Relaxed structures from a DFT study of an ordered monolayer of the carboxylic acid C8H8O2 (R-COOH → RCOO* + ½ H2, R = benzyl) on bare Al(111)

They can include metastable forms, forms that only their symmetry keeps from distorting, and reference structures, such as a clean host or a free molecule. Many lattices were held, and may come from another functional. Learned potentials proposed many of the starting structures, and made any amorphous part.

A slab (24 Al, 16 C, 14 H and 4 O atoms), relaxed in rev-vdW-DF2 with the first 12 atoms held:
58
Lattice="-1.4101 7.3272 0 -5.6405 0 0 0 0 36" pbc="T T F"
Al -5.641 1.628 1
Al -2.82 1.628 1
Al -4.23 4.071 1
Al -1.41 4.071 1
Al -5.641 6.513 1
Al -2.82 6.513 1
Al -4.23 0.814 3.303
Al -1.41 0.814 3.303
Al -5.641 3.257 3.303
Al -2.82 3.257 3.303
Al -4.23 5.699 3.303
Al -1.41 5.699 3.303
Al -4.204 2.405 5.612
Al -1.439 2.449 5.611
Al -5.637 4.886 5.599
Al -7.043 7.293 5.612
Al -2.773 4.897 5.662
Al -4.223 7.323 5.687
Al -5.703 1.613 7.857
Al -4.249 4.021 7.866
Al -5.598 6.471 8.12
Al -2.766 6.471 8.136
Al -2.848 1.619 8.246
Al -1.392 4.024 8.218
O -2.757 6.185 10.044
O -5.595 6.742 10.042
O -3.197 1.443 10.144
O -1.604 4.24 10.122
C -3.902 0.499 10.655
C -2.287 5.174 10.673
H -5.038 1.704 11.945
H -5.718 4.07 11.932
C -4.524 0.723 12.01
H -3.387 4.125 12.057
C -2.715 5.008 12.106
H -1.932 1.721 12.195
H -6.71 7.289 12.165
H -3.347 5.865 12.382
C -6.049 4.244 12.961
C -2.301 1.303 13.137
C -3.579 0.733 13.194
C -1.693 4.745 13.193
H -4.221 3.513 13.86
C -5.208 3.947 14.038
H -0.515 1.779 14.228
C -1.506 1.338 14.281
C -4.024 0.2 14.411
C -2.098 4.97 14.52
H -6.414 7.053 14.457
H -3.081 5.405 14.711
C -5.625 4.152 15.353
C -1.968 0.839 15.498
C -3.236 0.263 15.56
C -1.258 4.67 15.591
H -4.958 3.902 16.182
H -1.331 0.89 16.386
H -5.024 7.171 16.496
H -1.599 4.853 16.614

A slab (24 Al, 16 C, 14 H and 4 O atoms), relaxed in rev-vdW-DF2 with the first 12 atoms held:
58
Lattice="-8.4608 0 0 0 -4.8848 0 0 0 36" pbc="T T F"
Al -5.641 -3.257 1
Al -2.82 -3.257 1
Al 0 -3.257 1
Al -7.051 -0.814 1
Al -4.23 -0.814 1
Al -1.41 -0.814 1
Al -7.051 -4.071 3.303
Al -4.23 -4.071 3.303
Al -1.41 -4.071 3.303
Al -5.641 -1.628 3.303
Al -2.82 -1.628 3.303
Al 0 -1.628 3.303
Al -1.41 -2.469 5.633
Al -7.086 -2.405 5.634
Al -4.188 -2.413 5.647
Al -5.637 -0.022 5.632
Al -8.417 -4.847 5.685
Al -2.859 -4.847 5.682
Al -5.651 -3.207 7.848
Al -1.414 -0.851 7.87
Al -8.446 -3.217 8.149
Al -2.813 -3.278 8.248
Al -4.22 -0.832 8.155
Al -7.043 -0.767 8.259
O -8.427 -3.449 10.054
O -4.192 -0.594 10.059
O -3.099 -3.506 10.163
O -7.327 -0.532 10.179
C -8.07 -4.506 10.685
C -3.848 -4.41 10.676
H -5.312 -3.448 11.768
H -1.088 -0.531 11.797
C -0.26 -4.708 12.031
C -4.51 -4.181 12.012
H -7.01 -2.003 12.112
H -2.785 -2.017 12.103
H -0.741 -3.763 12.314
H -5.019 -0.226 12.297
C -2.9 -2.506 13.075
C -7.127 -1.52 13.087
C -3.704 -3.648 13.171
C -7.925 -0.375 13.188
H -5.889 -2.932 14.144
H -1.652 -1.106 14.137
C -6.504 -2.038 14.222
C -2.27 -1.998 14.211
C -8.088 -4.658 14.444
C -3.862 -4.259 14.423
H -0.26 -3.773 14.533
H -4.498 -0.257 14.508
C -2.44 -2.605 15.457
C -6.676 -1.439 15.472
C -3.24 -3.743 15.561
C -7.473 -0.3 15.581
H -1.946 -2.187 16.338
H -6.186 -1.866 16.351
H -7.617 -4.696 16.548
H -3.381 -4.24 16.525

A slab (24 Al, 16 C, 14 H and 4 O atoms), relaxed in rev-vdW-DF2 with the first 12 atoms held:
58
Lattice="-1.4101 7.3272 0 -5.6405 0 0 0 0 36" pbc="T T F"
Al -5.641 1.628 1
Al -2.82 1.628 1
Al -4.23 4.071 1
Al -1.41 4.071 1
Al -5.641 6.513 1
Al -2.82 6.513 1
Al -4.23 0.814 3.303
Al -1.41 0.814 3.303
Al -5.641 3.257 3.303
Al -2.82 3.257 3.303
Al -4.23 5.699 3.303
Al -1.41 5.699 3.303
Al -2.784 0.013 5.614
Al -0.02 0.001 5.622
Al -1.402 2.412 5.616
Al -5.624 4.84 5.589
Al -4.219 2.428 5.704
Al -2.857 4.894 5.654
Al -5.643 6.498 7.801
Al -1.404 4.027 7.867
Al -5.646 1.617 8.228
Al -2.783 1.617 8.192
Al -4.289 4.109 8.195
Al -2.811 6.504 8.235
O -5.312 1.45 10.117
O -3.055 1.453 10.094
O -4.122 4.308 10.119
O -2.769 6.119 10.155
C -4.179 1.221 10.664
C -3.219 5.036 10.669
H -1.484 4.704 11.822
H -6.029 6.857 11.778
H -2.71 3.415 11.907
C -2.564 4.507 11.926
C -4.148 0.514 11.996
H -0.997 1.741 12.032
H -3.1 0.322 12.266
C -0.518 1.726 13.015
C -4.882 1.165 13.15
H -5.023 4.164 13.121
C -3.051 5.048 13.255
C -4.326 4.735 13.743
H -1.166 5.975 13.721
H -2.162 2.693 14.03
C -1.171 2.25 14.133
C -2.166 5.74 14.086
C -4.284 1.133 14.417
H -3.299 0.677 14.533
C -4.685 5.082 15.047
C -0.574 2.206 15.395
H -5.67 4.81 15.423
C -2.521 6.082 15.391
C -4.942 1.651 15.533
C -3.782 5.746 15.879
H -1.803 6.607 16.024
H -1.103 2.611 16.262
H -4.456 1.618 16.512
H -4.064 5.998 16.905

A slab (28 Al, 16 C, 14 H and 4 O atoms), relaxed in rev-vdW-DF2 with the first 14 atoms held:
62
Lattice="-5.6405 -4.8848 0 1.4101 -7.3272 0 0 0 36" pbc="T T F"
Al -4.23 -10.584 1
Al -2.82 -8.141 1
Al 0 -8.141 1
Al -4.23 -5.699 1
Al -1.41 -5.699 1
Al -2.82 -3.257 1
Al 0 -3.257 1
Al -4.23 -8.956 3.303
Al -1.41 -8.956 3.303
Al -2.82 -6.513 3.303
Al 0 -6.513 3.303
Al -4.23 -4.071 3.303
Al -1.41 -4.071 3.303
Al 0 -1.628 3.303
Al -2.804 -9.763 5.639
Al -1.434 -7.363 5.59
Al -5.632 -4.917 5.618
Al -2.867 -4.881 5.605
Al 0.013 -4.87 5.594
Al -4.227 -7.333 5.721
Al -1.418 -2.491 5.667
Al -1.427 -5.734 7.791
Al -4.207 -10.617 7.912
Al -0.005 -8.141 7.903
Al -0.029 -3.323 8.138
Al -2.809 -8.166 8.22
Al -4.254 -5.707 8.218
Al -2.841 -3.259 8.181
O -2.935 -7.908 10.118
O -4.111 -5.982 10.112
O -2.551 -3.405 10.082
O -0.3 -3.443 10.067
C -1.424 -3.649 10.64
C -3.564 -6.971 10.721
H 0.526 -5.692 10.769
H -1.283 -8.269 11.652
H -4.42 -4.034 11.734
C 0.72 -5.516 11.832
H -2.235 -5.068 11.945
C -1.482 -4.264 12.023
C -3.762 -7.052 12.207
H -4.501 -7.869 12.328
C -3.729 -10.864 12.388
H -4.263 -6.13 12.536
C -0.205 -4.806 12.611
C -1.419 -8.008 12.704
H -1.944 -3.517 12.694
C -2.593 -7.369 13.118
H -0.909 -1.465 13.294
C -0.426 -8.323 13.636
C -3.467 -10.672 13.747
C 0.065 -4.625 13.975
H -3.94 -3.699 14.186
C -4.4 -10.006 14.543
C -2.741 -7.044 14.475
H -0.655 -4.083 14.598
H -3.653 -6.534 14.805
C -0.595 -8.027 14.988
C -1.76 -7.379 15.406
H -4.203 -9.851 15.606
H 0.188 -8.274 15.709
H -1.899 -7.122 16.459

A slab (28 Al, 16 C, 14 H and 4 O atoms), relaxed in rev-vdW-DF2 with the first 14 atoms held:
62
Lattice="-9.8709 -2.4424 0 0 -4.8848 0 0 0 36" pbc="T T F"
Al -7.051 -5.699 1
Al -4.23 -5.699 1
Al -8.461 -3.257 1
Al -5.641 -3.257 1
Al -2.82 -3.257 1
Al 0 -3.257 1
Al -1.41 -0.814 1
Al -8.461 -6.513 3.303
Al -7.051 -4.071 3.303
Al -4.23 -4.071 3.303
Al -1.41 -4.071 3.303
Al -5.641 -1.628 3.303
Al -2.82 -1.628 3.303
Al 0 -1.628 3.303
Al -8.455 -4.921 5.617
Al -5.641 -4.926 5.644
Al -2.833 -4.915 5.62
Al -7.07 -2.431 5.587
Al -4.228 -2.427 5.589
Al -1.377 -2.426 5.629
Al -0.053 -4.863 5.673
Al -5.636 -3.232 7.824
Al -8.45 -3.289 7.883
Al -2.83 -3.232 7.874
Al -9.832 -5.716 8.171
Al -7.043 -5.741 8.179
Al -4.23 -5.709 8.237
Al -1.422 -0.843 8.183
O -6.803 -5.583 10.082
O -4.542 -5.535 10.139
O -0.173 -3.495 10.079
O -1.307 -0.562 10.083
C -5.692 -5.392 10.689
C -0.853 -4.401 10.67
H -9.45 -4.465 11.704
H -2.274 -3.721 12.004
C -5.752 -4.917 12.12
C -1.283 -4.22 12.102
H -5.077 -4.045 12.201
H -6.777 -4.584 12.321
H -3.339 -1.302 12.37
H -1.496 -5.217 12.51
C -9.545 -4.76 12.75
C -5.342 -5.963 13.136
C -0.445 -3.439 13.085
C -4.043 -1.6 13.152
H -8.302 -3.157 13.477
C -8.9 -4.029 13.751
C -6.247 -6.378 14.119
H -7.26 -5.975 14.118
H -2.628 -2.853 14.185
C -3.653 -2.486 14.156
C -0.528 -3.816 14.436
H -1.114 -4.699 14.706
C -9.016 -4.395 15.093
C -4.556 -2.889 15.141
C -5.858 -2.392 15.116
C -9.761 -5.524 15.434
H -8.519 -3.809 15.869
H -4.243 -3.586 15.922
H -6.574 -2.694 15.882
H -9.85 -5.834 16.478

A slab (28 Al, 16 C, 14 H and 4 O atoms), relaxed in rev-vdW-DF2 with the first 14 atoms held:
62
Lattice="-9.8709 -2.4424 0 0 -4.8848 0 0 0 36" pbc="T T F"
Al -7.051 -5.699 1
Al -4.23 -5.699 1
Al -8.461 -3.257 1
Al -5.641 -3.257 1
Al -2.82 -3.257 1
Al 0 -3.257 1
Al -1.41 -0.814 1
Al -8.461 -6.513 3.303
Al -7.051 -4.071 3.303
Al -4.23 -4.071 3.303
Al -1.41 -4.071 3.303
Al -5.641 -1.628 3.303
Al -2.82 -1.628 3.303
Al 0 -1.628 3.303
Al -5.668 -4.88 5.551
Al -2.784 -4.863 5.586
Al -4.222 -2.467 5.597
Al -7.114 -2.428 5.626
Al -1.432 -2.438 5.614
Al -0.029 -0.059 5.746
Al -8.494 -4.922 5.769
Al -4.182 -5.669 7.794
Al -5.607 -3.256 7.877
Al -6.762 -5.723 8.005
Al -0.2 -3.218 8.026
Al -8.354 -3.416 8.093
Al -2.905 -3.193 8.31
Al -1.603 -0.748 8.264
O -8.997 -6.854 9.027
O -8.96 -4.653 9.378
C -8.096 -5.803 9.561
O -2.763 -2.908 10.177
O -1.69 -0.923 10.219
H -5.23 -5.763 10.6
C -2.229 -1.92 10.807
C -7.906 -6.119 11.028
H -7.555 -2.284 11.086
H -8.911 -6.085 11.487
C -5.597 -5.19 11.461
C -6.956 -5.242 11.795
H -3.656 -4.413 11.94
H -9.793 -3.168 12.084
C -4.705 -4.447 12.229
C -2.333 -2.03 12.309
H -3.415 -2.108 12.506
H -1.923 -3.029 12.561
C -7.396 -4.522 12.911
C -0.457 -0.468 13
H -8.452 -4.545 13.18
C -1.73 -0.998 13.218
C -5.153 -3.76 13.362
C -6.505 -3.789 13.697
H -8.729 -6.581 13.785
C -9.742 -6.951 13.948
H -4.446 -3.218 13.995
C -2.419 -0.637 14.387
H -6.869 -3.249 14.575
H -3.421 -1.037 14.563
C -0.565 -4.146 15.102
C -1.85 -4.651 15.316
H -0.109 -3.47 15.829
H -2.41 -4.371 16.212

A slab (16 Al, 8 C, 7 H and 2 O atoms), relaxed in rev-vdW-DF2 with the first 8 atoms held:
33
Lattice="-5.6405 0 0 0 -4.8848 0 0 0 36" pbc="T T F"
Al -2.82 -3.257 1
Al 0 -3.257 1
Al -4.23 -0.814 1
Al -1.41 -0.814 1
Al -4.23 -4.071 3.303
Al -1.41 -4.071 3.303
Al -2.82 -1.628 3.303
Al 0 -1.628 3.303
Al -1.398 -2.453 5.631
Al -2.84 -0.01 5.639
Al -5.606 -4.848 5.651
Al -4.268 -2.399 5.729
Al -2.8 -3.305 7.907
Al -1.385 -0.826 7.869
Al -5.638 -3.283 8.189
Al -4.191 -0.828 8.229
O -5.535 -3.027 10.09
O -4.327 -1.117 10.128
C -4.959 -2.068 10.713
H -1.646 -0.991 10.968
H -3.219 -4.216 11.854
C -1.475 -0.58 11.97
C -5.046 -2.044 12.217
C -2.371 -4.52 12.474
H -5.355 -3.044 12.563
H -4.039 -1.827 12.612
C -0.375 -0.997 12.729
C -2.187 -3.989 13.752
C -0.191 -0.452 14.008
H -2.884 -3.247 14.149
C -1.094 -4.403 14.52
H -4.967 -0.759 14.604
H -0.936 -3.984 15.517

A slab (16 Al, 8 C, 7 H and 2 O atoms), relaxed in rev-vdW-DF2 with the first 8 atoms held:
33
Lattice="2.8203 4.8848 0 -2.8203 4.8848 0 0 0 36" pbc="T T F"
Al 0 1.628 1
Al -1.41 4.071 1
Al 1.41 4.071 1
Al 0 6.513 1
Al 0 3.257 3.303
Al -1.41 5.699 3.303
Al 1.41 5.699 3.303
Al 0 8.141 3.303
Al -2.814 4.874 5.65
Al -1.399 7.329 5.648
Al -0.031 4.903 5.722
Al 1.393 7.337 5.665
Al 0.025 1.621 7.916
Al 1.473 4.03 7.954
Al -1.377 4.035 8.327
Al 0.068 6.491 8.327
O -1.348 4.36 10.222
O -0.2 6.309 10.227
C -0.957 5.441 10.788
H 0.271 0.588 12.173
C -1.477 5.747 12.172
H -1.394 6.831 12.33
H -1.285 3.033 12.561
C -0.771 3.603 13.343
C -0.757 5.004 13.278
H -0.075 6.814 14.235
C -0.088 5.722 14.277
H -0.151 1.852 14.439
C -0.133 2.943 14.394
C 0.549 5.059 15.328
C 0.528 3.666 15.39
H 1.062 5.638 16.102
H 1.025 3.141 16.21

A slab (16 Al, 8 C, 7 H and 2 O atoms), relaxed in rev-vdW-DF2 with the first 8 atoms held:
33
Lattice="-5.6405 0 0 0 -4.8848 0 0 0 36" pbc="T T F"
Al -2.82 -3.257 1
Al 0 -3.257 1
Al -4.23 -0.814 1
Al -1.41 -0.814 1
Al -4.23 -4.071 3.303
Al -1.41 -4.071 3.303
Al -2.82 -1.628 3.303
Al 0 -1.628 3.303
Al -4.226 -2.402 5.638
Al -1.414 -2.402 5.637
Al -5.64 -0.025 5.7
Al -2.822 -0.006 5.67
Al -5.638 -3.196 7.848
Al -2.822 -3.194 7.93
Al -4.212 -0.757 8.223
Al -1.424 -0.753 8.199
O -4.514 -0.832 10.123
O -1.131 -0.769 10.095
C -0.014 -0.9 10.706
H -1.432 -3.154 10.956
H -3.232 -4.524 11.888
C -1.768 -2.957 11.978
C -0.021 -1.122 12.198
C -2.805 -3.729 12.504
H -4.694 -1.579 12.47
C -1.175 -1.936 12.733
H -0.035 -0.116 12.66
C -3.265 -3.49 13.801
C -1.645 -1.706 14.032
H -4.072 -4.095 14.222
C -2.681 -2.476 14.565
H -1.205 -0.9 14.628
H -3.039 -2.276 15.578
